## urea phase IV (CH4N2O)
HSE06+D3(BJ) results
effective mass of electrons: 0.97 m₀

## C28F14S2 (No. 2)
DFT-LDA results
remark: doubtful
effective mass of electrons: 6.61 m₀

## Li2BaO2 (No. 141)
rSCAN results
effective mass of electrons: 0.44 m₀

## MgTiN2 (I-42d)
GGA-PBEsol results
effective mass of electrons: 0.82 m₀

## NiPtZr2Si2 (No. 160)
WC results
effective mass of electrons: 1.43 m₀

## C4H4Cl2 (No. 2), 4.5 GPa
rSCAN results
effective mass of electrons: 0.84 m₀

## SrCu2Se2 (No. 164)
TASK results
effective mass of electrons: 0.18 m₀

## Li4Rb3KTe4 (No. 2)
PBEsol+D4 results
effective mass of electrons: 0.23 m₀

## GaYN2 (No. 156)
DFT-LDA results
effective mass of electrons: 0.23 m₀

## Na3BrI2 (No. 44)
r²SCAN results
effective mass of electrons: 0.38 m₀

## Pb3CdSe2Te2 (No. 160)
GGA-PBEsol results
remark: doubtful
effective mass of electrons: 0.20 m₀

## Sn2SrRb2S4 (No. 12), (001) in-plane biaxial strain of +1%
r²SCAN results
effective mass of electrons: 0.43 m₀

## Bi7PS12 (No. 6)
r2SCAN+D3(BJ) results
effective mass of electrons: 0.72 m₀

## GaO (Imm2)
DFT-LDA results
effective mass of electrons: 0.28 m₀

## AlGaPAs (No. 156), (0001) in-plane biaxial strain of +1.5%
BEEF-vdW results
effective mass of electrons: 0.08 m₀

## MgCs2Br2Cl2 (No. 139)
r2SCAN+SOC results
effective mass of electrons: 0.40 m₀